Simulation summary

Pt2CuZn6 (C2/m)
functional: r²SCAN
D(EF): 0.26 per eV per atom

orthorhombic DyAuAl (#62)
functional: r²SCAN
D(EF): 0.50 per eV per atom

cubic YCoZn4 (#216)
functional: r²SCAN
D(EF): 0.085 per eV per atom

monoclinic KPbPu2Cl8 (#10)
functional: r2SCAN+U
D(EF): 0.42 per eV per atom

FePd3Cu2 (Cmmm)
functional: r²SCAN
D(EF): 0.47 per eV per atom

YPd6O8 (Fm-3m)
functional: r²SCAN
D(EF): 0.63 per eV per atom

tetragonal ZrPd5P (#123)
functional: r²SCAN
D(EF): 0.36 per eV per atom

cubic CrIrGa2 (#225)
functional: r²SCAN
D(EF): 0.43 per eV per atom